Li2SiS3 in Cc was studied in r2SCAN+D3(BJ)-ATM, where its mean high-frequency relative permittivity equals 4.048 and its directionally averaged long-wavelength refractive index equals 2.012.

MgZnGeSiP4 in I-4 was studied in PBEsol, where its mean high-frequency relative permittivity equals 10.43 and its directionally averaged long-wavelength refractive index equals 3.229.

Within r2SCAN+D4, SiO2 in C2 is found to have a mean high-frequency relative permittivity of 1.976 and a directionally averaged long-wavelength refractive index of 1.406. Experiment gives SiO2 (amorphous) an electronic permittivity of 2.15 (high-frequency dielectric constant). Experiment gives SiO2 (amorphous, fused quartz) a refractive index of 1.46 (visible).

Within r2SCAN+D3(BJ), CdMg2S2O in Cm (remark: doubtful) is found to have a mean high-frequency relative permittivity of 4.368 and a directionally averaged long-wavelength refractive index of 2.090.

Within PBEsol, MgGeZn2S2O2 in Pmm2 is found to have a mean high-frequency relative permittivity of 5.052 and a directionally averaged long-wavelength refractive index of 2.248.

Within PBEsol, BaCa2Bi2 in P-3m1 (remark: doubtful) is found to have a mean high-frequency relative permittivity of 9.340 and a directionally averaged long-wavelength refractive index of 3.056.

KRbAgRhF6 in F-43m was studied in LDA (remark: doubtful), where its mean high-frequency relative permittivity equals 3.610 and its directionally averaged long-wavelength refractive index equals 1.900.

KNaSbH in P3m1 was studied in r2SCAN, where its mean high-frequency relative permittivity equals 5.082 and its directionally averaged long-wavelength refractive index equals 2.254.